Simulation summary

W substituting for Ga in Heusler Co2MnGa (space group Fm-3m) (1 in 8) was studied in DFT-PBEsol, where its energy of substitution equals 0.90 eV.
Within HISS, the (010) surface plane of Na2CN2 (space group C2/m, no. 12) (14.8 Å thin film) is found to have a valence band maximum below the vacuum level of 5.47 eV.
The (110) surface of Mg5Zr4 (space group I4/mmm) (13.9 Å film) was studied in DFT-HSE06, where its work function φ equals 3.77 eV.
Cr6Rh5Pt (space group Immm, no. 71) was studied in v2-sregTM (remark: doubtful), where its density of states within about 0.4 eV of the Fermi energy equals 0.979 states/eV per atom and its spin polarization near the Fermi level equals 16.24 %.
Within rSCAN, a sheet of WMoS4 is found to have an electron affinity χ of 4.18 eV.
TlCdAsBr6 (space group P312, no. 149) was studied in DFT-PBEsol, where its formation energy from the elements equals -0.78 eV atom⁻¹.
CaNi3 (space group R-3m, no. 166) was studied in DFT-PBEsol (remark: doubtful), where its net magnetic moment μ equals 0.19 μ_B/atom.
A neutral Sb vacancy in GaGe2Sb (space group I-42d) (32-atom cell) was studied in DFT-HSE06, where its density of states within about 0.4 eV of the Fermi energy equals 0.146 states/eV per atom.
HfZrTiVTe8 (space group Cm, no. 8) was studied in r2SCAN+D3(BJ), where its density of states within about 0.4 eV of the Fermi energy equals 0.382 states/eV per atom, its spin polarization near the Fermi level equals 38.77 %, its maximum site-projected spin moment equals 1.782 μ_B and its excess enthalpy over a mechanical mixture of C2/m Zr2TiVTe8 and C2/m Hf2TiVTe8 equals 0.287 meV atom⁻¹.
Within DFT-HSE06, a Hf-on-Ca substitution in CaLaPd5P2 (space group P4/mmm, no. 123) (1 of 4 replaced) (remark: doubtful) is found to have an energy of substitution of -0.30 eV.
Within DFT-r2SCAN, a thin (0001)-oriented layer of Cu2Sn3 (thickness ≈ 8 Å) is found to have a work function φ of 4.08 eV.
VPd2NiGe2 (space group P-4m2, no. 115) was studied in r2SCAN+rVV10, where its density of states within about 0.4 eV of the Fermi energy equals 0.638 states/eV per atom, its spin polarization near the Fermi level equals -26.43 % and its maximum site-projected spin moment equals 1.886 μ_B.
The (001) surface plane of PtCu8 (space group I4/mmm, no. 139) (5.4 Å thin film) was studied in MEAM (force field), where its surface energy σ equals 1.48 J m-2.
A neutral Ti vacancy in CdTiO3 (space group Pmc21) (40-atom cell) was studied in r2SCAN+D3(BJ)-ATM, where its net μ_spin per cell equals 4 μ_B and its maximum site-projected spin moment equals 0.836 μ_B.
The (100) surface plane of W2RuPt (space group I4/mmm, no. 139) (7.8 Å thin film) was studied in DFT (LDA) (remark: doubtful: it includes the strain energy of another functional's geometry), where its surface energy σ equals 3.84 J m-2.
Within DFT-PBEsol, Ti2V2AlN3 (space group P63/mmc, no. 194) is found to have an elastic constant C33 of 408.2 GPa, an elastic constant C44 of 147.2 GPa and a ν_VRH of 0.228.